Computed values

formula & space group & system & method & ¹⁴N Fermi contact hyperfine constant [MHz] & ¹⁴N anisotropic hyperfine constant b (A∥ = a + 2b) [MHz] & quadrupolar coupling constant C_Q for nitrogen-14 [MHz] & asymmetry parameter η & Voronoi atomic spin population ρ [electrons] & s-orbital spin population in the atom's PAW sphere [electrons] \\
\hline
wurtzite AlN & P63mc & Li on Al's site next to Zn on Al's site, charge -1, spin 1, about Cs symmetry, nucleus: N with 2 Al at 1.86 Å, 1 Zn at 1.98 Å and 1 Li at 2.15 Å, 3.49 Å from the atom with the most spin & HSE06 & 10.2 & 16.9 & 5.47 & 0.09 & 0.736 & 0.017 \\